We ran DFT-HSE06 on substitutional Al on the In site in zinc-blende indium phosphide (space group F-43m) and found that its r_min(Al–P), charge state q = 0 is 2.41 Å and its Δr(Al) from the lattice site, q = 0 is 0.02 Å.